| Formula | Method | Remark | Result |
|---|---|---|---|
| P63/mcm Sc5Si3(0001) on P-3m1 La2O3(0001) | r²SCAN+rVV10 | this method failed a lab check: work of separation | work of separation per unit area 1.50 J m-2 |
| Lu$_{2}$SiO$_{5}$(20$\bar{1}$) grown on WSe$_{2}$(0001) | r²SCAN+rVV10 with HSE06 band edges | - | barrier height for holes going from the film to the substrate -2.34 eV; barrier height for electrons going from the substrate to the film 2.76 eV |